DFT results

Q: What does DFT (r2SCAN) give for Au solute at the fcc Cu Σ5 (001) twist grain boundary (substituting on the most compressed Cu site, one solute atom per 0.64 nm²) (remark: this method missed its lab check)?
A: The segregation energy from a substitutional site in bulk Cu (negative if bound) is 0.02 eV.

Task: estimate the DFT (r2SCAN) result for germanium at the coincidence-lattice interface of copper (111) with the nitrogen-terminated (0001) face of WC-type TaN (substituting for Cu 0.8 Å from the interface plane, one solute atom per 0.66 nm², matched at 4:3 surface cells, rotated by 30°, TaN strained by -0.6% and -0.6%) (remark: not checked against measurements; an idealized interface, with no sites tried inside the TaN).
Answer: segregation energy from a substitutional site in bulk Cu (negative if bound) 0.58 eV